Calculated properties

amorphous Ga-Zn oxide (Ga:Zn = 2:1), O atom (bonded to 2 Ga and 1 Zn; to 2 Ga and 2 Zn without the defect; 2.56 Å from the defect) at interstitial H (charge -1; as a hydroxyl; nearest metals Ga at 2.5 Å, Zn at 2.5 Å, Zn at 2.5 Å, Zn at 2.6 Å and Ga at 2.7 Å) by DFT (r2SCAN) (remark: not checked against measurements; a learned potential made the glass; metals trap two of the electrons; includes a lasting rearrangement of the glass; without the cell's charged background, about 0.2 eV higher per unit of positive charge; with the core hole its sign may differ) => initial-state O 1s binding-energy shift (relative to its element's mean in the defect-free film) -0.39 eV, initial-state O 1s binding-energy shift (relative to the same atom without the defect) -0.25 eV